* Hf7ZrO16 (P1): DFT (r2SCAN) density 9.90 g/cm³, energy above competing phases 20 meV/atom, cohesive energy 7.76 eV/atom